crystal  symmetry  case  functional  remark  density of states within about 0.4 eV of the Fermi level [states/eV per atom]
BaThTe4  C2/m  -  r2SCAN meta-GGA  -  0.119
AuCu2  P-3m1  neutral V_Au, 27-atom cell  DFT (PBE)  doubtful  0.317